Calculated properties

r2SCAN gives the antipolar Pbca phase of HfO₂ with 3.12% cation-site Ta and 1.56% anion-site N substitution (fully relaxed, single Hf₃₁TaO₆₃N SQS) (remark: not checked against measurements) a shortest edge length of the pseudo-cubic unit cell of 5.003 angstrom, an intermediate pseudo-cubic cell parameter of 5.061 angstrom and a long-axis lattice parameter of the pseudocubic cell of 5.226 angstrom.